| crystal | space group | system | theory | clamped-ion permittivity ε∞ used for AMSET transport calculations |
|---|---|---|---|---|
| MgHg3S4 | I-42m | temperature: 900, bands: hse06, carriers: holes, doping: 19 | perturbation theory (r²SCAN) | 7.1 |